Calculated properties

Compound  Space group  Theory  Result
Cl6UY  R-3  r²SCAN+U  me* (∥ ab) 4.0 mₑ; electron effective mass along [001] 4.4 mₑ
Ag2F6Pt  R-3  r²SCAN+rVV10  me* (∥ ab) 4.9 mₑ; electron effective mass along [001] 4.3 mₑ
Ba3Cl2O2  C2/m  r²SCAN+rVV10  effective mass mn* for electrons 15° away from [101] 0.44 mₑ; electron effective mass along the b axis 0.49 mₑ; effective mass mn* for electrons 21° away from [10−1] 0.55 mₑ
Pb3WO6  P21/c  r²SCAN+rVV10  out-of-plane (⊥ ab) electron effective mass m* 1.3 mₑ; electron effective mass along the b axis 1.9 mₑ; effective electron mass in the a direction 2.2 mₑ
C14H14O2Se2  P-1  r²SCAN+rVV10  effective mass mn* for electrons 2° away from [1−11] 0.70 mₑ; effective mass mn* for electrons 6° away from [1−1−1] 5.7 mₑ; effective mass mn* for electrons 15° away from [110] 23 mₑ
NO2SiY  Cmcm  r²SCAN  effective electron mass in the a direction 0.48 mₑ; electron effective mass along the b axis 0.52 mₑ; electron effective mass along [001] 0.59 mₑ
C32H26N2O4  P-1  r²SCAN+rVV10  effective mass mn* for electrons 13° away from [1−10] 0.87 mₑ; effective mass mn* for electrons 23° away from [110] 2.2 mₑ; effective electron mass at 2° to the ab-plane normal 40 mₑ
BiNaTe2  R-3m  r²SCAN+rVV10  me* (∥ ab) 0.13 mₑ; electron effective mass along [001] 1.1 mₑ
Sc6TcO12  R-3  r²SCAN  me* (∥ ab) 8.2 mₑ; electron effective mass along [001] 6.2 mₑ
wurtzite GeSi  -  r²SCAN  me* (∥ ab) 0.23 mₑ; electron effective mass along [001] 0.44 mₑ
CuLuS2  Pnma  r²SCAN  electron effective mass along the b axis 0.30 mₑ; effective electron mass in the a direction 2.2 mₑ; electron effective mass along [001] 2.2 mₑ
InGa4I5  Immm  r²SCAN+rVV10  electron effective mass along [001] 0.29 mₑ; electron effective mass along the b axis 0.31 mₑ; effective electron mass in the a direction 0.32 mₑ